formula, symmetry, system, theory, result
intermetallic Fe₂Co₃Pt, "Cmmm, No. 65", -3% isotropic strain within the (001) plane, PET-OMat-S (machine-learned potential), volume per atom 12 Å^3/atom
B4NPAs2, Pmm2, at 4.5 GPa, DFT-HSE06, computed band-gap energy 0.0 eV
D022 niobium trialuminide, "I4/mmm, No. 139", +3.6% [001] uniaxial strain, SevenNet-0 (machine-learned potential), volume per atom 16 Å^3/atom
WMoN2, Amm2, -, DFT-PBEsol, electronic density of states near the Fermi level (within about 0.4 eV) 0.507 states/eV per atom
Li4TiCO6, C2, "-3% biaxial strain in the (001) plane, other dimensions held", MACE-MPA-0 (machine-learned potential), "strain energy per atom 11.07 meV atom⁻¹; average in-plane normal stress (+ tensile, − compressive) -6.099 GPa"
Sn₂GeTe₄Se₂, -, sheet, DFT (LDA), electronic density of states near the Fermi level (within about 0.2 eV) 0.444 states/eV per atom
Al2ScInN4, P2/m, +0.8% uniaxial strain along [001], DFT-PBEsol, strain energy per atom 0.751 meV atom⁻¹; stress along the uniaxial loading direction (positive for tension) 3.120 GPa
lanthanum yttrium scandium oxide LaYSc₂O₆, "P3m1, No. 156", -, LAK, volume per atom 13 Å^3/atom